SrNi4O8 (R-3m), Mg substituting for Ni (site 1 of 2), doped with 25% magnesium by HSE06 -> net spin moment of the cell 0.000 μB, largest spin moment on one atom 0.000 μB
Zr6N5 (C2/m), (110) surface, 4.6 Å film by TASK -> density of states within about 0.2 eV of the Fermi level 0.531 states/eV per atom
SnSTe (Imma), neutral Sn vacancy (6-fold site), 36-atom cell, from the pure elements by PBEsol -> formation energy 1.89 eV
Hf2PdAu3 (P4mm) by r²SCAN -> lattice constant a 3.516 Å, lattice constant c 8.662 Å, density 16.35 g/cm³, mean distance to the nearest neighbour 2.843 Å, mean distance from Au to its 10 nearest neighbours 2.886 Å
Ni2Si(100) surface (P4/nmm), 11.9 Å thick by HSE03 -> density of states within about 0.2 eV of the Fermi level 0.234 states/eV per atom
gamma2-Mn5Al8 (R3m), Li substituting for Al (next to 7 Al and 5 Mn), 1 in 16 by HSE06 (remark: doubtful: it includes the strain energy of another functional's geometry) -> substitution energy 0.11 eV
Cs3MgH5 (I4/mcm), Ag substituting for Mg, 1 of 4 replaced by r²SCAN (remark: doubtful: the moment doesn't fit the electron count, so bands are partly filled on this k-mesh) -> net spin moment of the cell 0.891 μB, largest spin moment on one atom 0.205 μB
MgYPd2 (P4/mmm), neutral Y vacancy, 32-atom cell by HSE06 -> density of states within about 0.4 eV of the Fermi level 0.362 states/eV per atom
GaSn2As (I-42d) by BEEF-vdW -> density of states within about 0.4 eV of the Fermi level 0.125 states/eV per atom
Ti5MnIr6 (Immm), vanadium substituting for Ti (next to 8 Ir), 1 of 10 replaced by PBEsol -> substitution energy 0.87 eV
ordered Ga0.5Al1.5BP3 (C2) by TPSSh -> calculated widest gap near the Fermi level 1.519 eV, calculated gap between filled and empty levels 1.519 eV
Heusler HfCu2Al, neutral missing Cu atom, 32-atom simulation cell by optB88-vdW -> density of states within about 0.4 eV of the Fermi level 0.292 states/eV per atom
MnCr2TeO8(010) surface (Cmmm), 9.6 Å thick by r²SCAN+rVV10 (remark: not the ground state) -> work function 6.40 eV
In4Se3S (Pm), sheet, 1 layer by r²SCAN+D3(BJ) -> cleavage energy 0.26 J/m2
BaAu2GeTe4 (I222), Al substituting for Ge, 1 of 4 replaced by r²SCAN -> substitution energy -1.00 eV
Ta2WSe4Te2 (P3m1), neutral interstitial B atom, 36-atom simulation cell by r²SCAN (remark: doubtful: the cells may differ in a second way, such as a distortion that only some of them made, so their differences needn't come from the stated change) -> density of states within about 0.4 eV of the Fermi level 0.436 states/eV per atom